crystal & case & theory & remark & pre-reaction coadsorption energy of both molecules, negative when bound [eV] & E_rxn, isolated reactants to isolated products [eV] & reaction energy with products still adsorbed, relative to the separated reactants [eV] \\
\hline
α-cristobalite SiO2(101) with 2.4 -OSi(CH3)3 nm⁻² and 2.4 OH nm⁻² & etch step (*O)Si(CH3)3 + HF(g) + MeOH(g) → (*O)SiF(CH3)2 + CH3OH(g) + CH4(g) (HF replacing CH3, with MeOH as the proton's relay), 1.63 nm² supercell & ωB97M-V//r2SCAN+rVV10 with a CCSD(T) cluster correction & not checked against measurements & -1.21 & -1.78 & -2.71 \\